| compound | space group | case | theory | work function φ [eV] |
|---|---|---|---|---|
| Cu1 Eu1 O1 Se1 | P4/nmm | (001) face, Eu-terminated, with 2 O beneath | r²SCAN | 2.58 |
| Ga1 Ge1 H1 Sr1 | P3m1 | (01-11) face, H-terminated, with Ge beneath | r²SCAN | 3.87 |
| Al2 Ga2 La1 Sc1 | P-3m1 | (0001) face, GaAl-terminated, with Sc beneath | r²SCAN | 3.81 |
| Ba1 Pd1 Sn3 | I4mm | (001) face, Pd-terminated, with 2 Sn beneath | r²SCAN | 4.64 |
| La2Pd3Al5 | Ibam | (010) surface, ending in Al over LaPd | r²SCAN | 3.83 |
| La5 O7 Se6 V3 | Pmmn | (010) face, LaVOSe2-terminated, with O beneath | r²SCAN | 3.92 |
| Cu5 Sn2 Te7 | C2 | (100) face, Cu-terminated, with CuTe beneath | r²SCAN+rVV10 | 4.92 |
| Nb4 O6 Sr1 | P4/mmm | (101) face, terminated by Sr (out of SrNb), with O (out of NbO2) and NbO2 beneath | r²SCAN | 2.13 |